Computed values

| formula | system | functional | remark | closest-neighbor bond length of the F atom, to Ti [Å] | fluorine Bader charge [e] |
|---|---|---|---|---|---|
| F interstitial in a monoclinic HfO2(010) stack sandwiched between TiN(001) electrodes, with 3.7 more O atoms per nm² | in the electrode, 2.3 Å from interface 1, 9.4×10¹³ cm⁻² | r2SCAN | one site in one model; the defect moves or rebonds away from this site | 2.170 | -0.88 |